| Crystal | Case | Method | Remark | Result |
|---|---|---|---|---|
| Ru at the Σ5(001) twist GB in fcc Cu | taking the place of copper atoms, 3.13 solute atoms per square nanometre | LDA + Landauer transport | the same calculation in r2SCAN missed its lab check on pure metals' clean boundaries; what a magnetic solute adds depends strongly on the functional; the functionals differ on the solute's moment; may not be converged; its magnetic state is unsure | solute contribution to the specific grain boundary resistance 0.456 fΩ m²; specific resistance 0.616 fΩ m²; mean electron reflectivity 40.6 %; area-normalized Landauer conductance 0.6593 ×10¹⁵ S/m² |
| interstitial-site F at the 70° asymmetric boundary joining (10 $\bar{6}$ $\bar{4}$ 1) and (8 $\bar{6}$ $\bar{2}$ $\bar{9}$) grain surfaces in Ru (hcp) | site ranked 72 of 79 by stability with a machine-learned interatomic potential (1 = most stable), 0.99 solute atoms/nm² | r2SCAN + Landauer transport | this method missed its lab check on pure metals' clean boundaries; it moved off that site as it relaxed | solute contribution to the specific grain boundary resistance 0.128 fΩ m²; specific resistance 0.887 fΩ m²; electron reflection coefficient R (mean), (10 $\bar{6}$ $\bar{4}$ 1) side incidence 55.7 %; electron reflection coefficient R (mean), (8 $\bar{6}$ $\bar{2}$ $\bar{9}$) side incidence 61.0 %; area-normalized Landauer conductance 0.6575 ×10¹⁵ S/m² |
| C at the asymmetric 35.4° grain boundary (1 -4 1)/(-11 -4 5) (Σ27) in bcc Mo | lowest arrangement found, 3.17 solute atoms per nm² | PBEsol + Landauer transport | the same calculation in r2SCAN missed its lab check on pure metals' clean boundaries; the solute changed the boundary's structure | solute contribution to the specific grain boundary resistance 0.101 fΩ m²; specific resistance 1.01 fΩ m²; electron reflection coefficient R (mean), (1 $\bar{4}$ 1) side incidence 56.3 %; electron reflection coefficient R (mean), ($\bar{1}$1 $\bar{4}$ 5) side incidence 55.7 %; area-normalized Landauer conductance 0.5544 ×10¹⁵ S/m² |